r²SCAN+rVV10 predicts that LaPbSOCl (Pm, #6) has an enthalpy of formation of -2.18 eV atom⁻¹.
PET-OMat-S (machine-learned potential) gives ordered LiBa₀.₅Ca₀.₅Sb (P3̄m1, #164) an enthalpy of formation of -0.95 eV atom⁻¹.
PBEsol gives Sr3CaS4 (Pm-3m) an enthalpy of formation of -2.19 eV atom⁻¹.
r2SCAN predicts that La₆SnPbO₄ (Cmmm, #65) has an enthalpy of formation of -2.40 eV atom⁻¹.
r²SCAN+D4 predicts that LiSb₃O₄F₂ (Amm2, #38) (remark: doubtful: it includes the strain energy of another functional's geometry) has an enthalpy of formation of -1.77 eV atom⁻¹.
PBEsol predicts that Ti₄C₂GeZn (P6̄m2, #187) has an enthalpy of formation of -0.76 eV atom⁻¹.
HSE06 gives ScAlB₄ (P6/mmm, #191) (superlattice with a 1 + 1 repeat) (remark: doubtful: it includes the strain energy of another functional's geometry) an enthalpy of formation of -0.49 eV atom⁻¹.
PET-MAD-S 1.6 (machine-learned potential) gives ordered HgSe₀.₇₅Te₀.₂₅ (P3m1, #156) an enthalpy of formation of -0.24 eV atom⁻¹.
SG4 predicts that SrIn4AgPd2 (Immm) has an enthalpy of formation of -0.46 eV atom⁻¹.
r2SCAN gives ordered Sc₂Hf₀.₅Ti₀.₅Co₃ (I4/mmm, #139) (remark: doubtful) an enthalpy of formation of -0.38 eV atom⁻¹.
r²SCAN+D3(BJ)-ATM predicts that Na₂YBiTe₄ (P2/m, #10) has an enthalpy of formation of -1.12 eV atom⁻¹.
LDA gives ZrTi3Si2Ge2 (Pm) (remark: doubtful: it includes the strain energy of another functional's geometry) an enthalpy of formation of -0.78 eV atom⁻¹.
r²SCAN+SOC gives Sr₂Y₂LiAgSe₆ (Amm2, #38) (remark: doubtful: it includes the strain energy of another functional's geometry) an enthalpy of formation of -1.92 eV atom⁻¹.
LDA gives K₂Ca₂BiAs (P4mm, #99) (remark: doubtful: it includes the strain energy of another functional's geometry) an enthalpy of formation of -0.81 eV atom⁻¹.
BEEF-vdW predicts that PdMg5 (P-62m) has an enthalpy of formation of -0.23 eV atom⁻¹.
LAK gives Mg6AlGa (P4/mmm) an enthalpy of formation of -0.02 eV atom⁻¹.
LDA gives Zn₇Se₆Te (R3m, #160) (remark: doubtful: it includes the strain energy of another functional's geometry) an enthalpy of formation of -0.63 eV atom⁻¹.
r2SCAN predicts that InAl₂P₂As (I4̄m2, #119) has an enthalpy of formation of -0.57 eV atom⁻¹.
PET-OMAD-S (machine-learned potential) gives SrInCuS3 (Cmcm) an enthalpy of formation of -1.02 eV atom⁻¹.
r²SCAN+rVV10 gives CdZn7S5Se3 (P3m1) an enthalpy of formation of -0.90 eV atom⁻¹.
PET-OMat-S (machine-learned potential) gives ordered CaMnRhAs₀.₅P₁.₅ (C2, #5) an enthalpy of formation of -0.84 eV atom⁻¹.
PBEsol gives Y2Zn3Al (Cm) an enthalpy of formation of -0.45 eV atom⁻¹.
SOGGA gives La₂ZnIn (Pmm2, #25) an enthalpy of formation of -0.38 eV atom⁻¹.
PET-MAD-S 1.6 (machine-learned potential) predicts that K4PdPtH4 (Cmmm) has an enthalpy of formation of -0.34 eV atom⁻¹.